PBEsol run on Mg5LaY2 (I4/mmm) finished: formation energy from the elements = -0.10 eV/atom
HSE06 run on Zn2In2GaGe (P1) (remark: doubtful: the reference from which the result counts may be unsound) finished: ΔE_mix vs. C2/m ZnInGa and C2/m ZnInGe = -2.907 meV per atom
PBEsol+D3(BJ) run on LiLuTe2 (P-3m1), neutral V_Te, 36-atom cell, chemical potentials of the pure elements (remark: doubtful: it includes the strain energy of another functional's geometry) finished: E_f = 4.49 eV
r2SCAN run on Nb2TiC3(010) surface (C2/m), film thickness 9.3 Å finished: average distance from each atom to its closest neighbor = 2.125 Å, film thickness measured between the outermost atomic centers = 7.790 Å, minimum interatomic distance = 2.036 Å
SevenNet-0+D3(BJ) (machine-learned potential) run on CaP2N4 (Cc), Sb_P (site 2 of 2), site fraction 1/8 finished: energy of substitution = 3.79 eV
PBEsol run on monoclinic InNbO4, Gd_Nb, site fraction 1/4 finished: total spin moment per cell = 5 μB, largest atomic spin magnetic moment = 6.558 μB
r2SCAN run on ordered Rb0.5Na2.5As (Immm), neutral V_Rb, 32-atom supercell (remark: doubtful: the moment doesn't fit the electron count, so bands are partly filled on this k-mesh) finished: total spin moment per cell = 0.791 μB, largest atomic spin magnetic moment = 0.070 μB
r2SCAN run on ordered In0.5Ga0.5P(010) surface (Pmc21), film thickness 13.9 Å finished: IP = 5.23 eV
HSE06 run on InAl3PAs3 (Pmm2), neutral As-on-P antisite, 32-atom cell finished: mean radial shift ⟨Δr⟩ of the defect's first neighbours (negative if inward) = 0.059 Å, maximum change in position of a host atom = 0.062 Å
r2SCAN run on Zr2Pt2GaSb (I-42d) finished: direction-averaged hole mass mh (harmonic mean) = 0.524 m0
HSEsol run on antiperovskite Sc3InN finished: average DOS within approximately ±0.4 eV of the Fermi level = 0.388 states/eV per atom
PET-OMat-S (machine-learned potential) run on TaIr (Pmma), Sb_Ta (site 1 of 2), site fraction 1/12 finished: energy of substitution = 1.73 eV
optB86b-vdW run on La3LuO6 (Pm), neutral La vacancy (site 2 of 3), 30-atom cell, from the pure elements (remark: doubtful: it includes the strain energy of another functional's geometry) finished: E_f = 12.37 eV
HSE06 run on Mg3La4Co2(110) surface (P2/m), film thickness 9.9 Å finished: calculated E_gap = 0.00 eV
PBEsol+D3 run on GaAlBN3 (Cc) finished: calculated largest gap near EF = 3.949 eV, calculated HOMO-LUMO energy gap ΔEHL = 3.949 eV
r2SCAN+SOC run on Zr2Si (I4/mcm), Rh_Zr, site fraction 1/16 finished: energy of substitution = 0.88 eV